DFT results

| Formula | Symmetry | Case | Functional | Remark | Surface energy σ [J/m^2] |
|---|---|---|---|---|---|
| AgTlO2 | R-3m | (11-20) surface, 8.6 Å film | r2SCAN+D4 | - | 0.75 |
| Pt-Au compound Pt₂Au | P3̄m1, trigonal | (0001) surface, t_film = 7.0 Å | SG4 | - | 1.77 |
| Nb-Ru-Al compound Nb₂Ru₃Al | P4/mmm, tetragonal | (110) surface, t_film = 4.4 Å | MS0 | doubtful: it includes the strain energy of another functional's geometry | 2.35 |
| cadmium mercury sulfide (Cd₂HgS₃) | Cmc2₁, orthorhombic | (010) surface, t_film = 7.2 Å | vdW-DF2 | doubtful: it includes the strain energy of another functional's geometry | 0.38 |